| Crystal | Space group | Functional | Remark | Result |
|---|---|---|---|---|
| Fr3HBrCl | C2/m | r²SCAN | doubtful | orientationally averaged effective hole mass (harmonic average) 7.075 m_0 |
| Hg2Zn2S3Se | R3m | r²SCAN | - | orientationally averaged effective hole mass (harmonic average) 0.219 m_0 |
| CdSbP | C2, monoclinic | r²SCAN | - | orientationally averaged effective hole mass (harmonic average) 0.179 m_0 |
| ordered Ca0.8Ba0.2Te | I4/mmm, tetragonal | GGA-PBEsol | - | orientationally averaged effective hole mass (harmonic average) 0.315 m_0; arithmetic mean of the Voigt and Reuss shear moduli 22.55 GPa; modulus of elasticity (Hill average) 56.46 GPa; elastic modulus C11 65.63 GPa; elastic modulus C12 34.93 GPa |
| LaAlSeS | Pm, monoclinic | GGA-PBEsol | doubtful | orientationally averaged effective hole mass (harmonic average) 0.849 m_0 |
| Na2LiWO3F3 | R3, rhombohedral | r2SCAN+D3(BJ) | doubtful | orientationally averaged effective hole mass (harmonic average) 5.399 m_0 |
| CsNO2 | C2 | DFT-LDA | - | orientationally averaged effective hole mass (harmonic average) 3.060 m_0 |
| Mg2HgZnTe4 | P3m1 | r²SCAN | - | orientationally averaged effective hole mass (harmonic average) 0.252 m_0 |